Calculations on the formation of [Mn(C₂H₈N₂)₂(H₂O)₂]²⁺ from [Mn(C₂H₈N₂)(H₂O)₄]²⁺ and C₂H₈N₂ with release of 2 H₂O in aqueous solution (ligand, in any protonation state: ethylenediamine) with PBE0-D3(BJ)/SMD//B3LYP-D4 with no outer waters (remark: the same calculation in ωB97M-V/SMD missed its lab check; the method's mean absolute error on like measurements is 10.0 log units) yield a decadic logarithm of the complexation constant at 25 °C of 8.2. With ωB97M-V/SMD//B3LYP-D4 with no outer waters, we obtain for the aqueous equilibrium [Co(NO3)2(H2O)3] + NO3⁻ ⇌ [Co(NO3)3(H2O)3]⁻ (ligand, in any protonation state: nitrate) (remark: this method missed its lab check; the method's mean absolute error on like measurements is 9.3 log units) a decadic logarithm of the complexation constant at 25 °C of -0.6 and a standard molar Gibbs energy of reaction at 25 °C of 3.2 kJ/mol.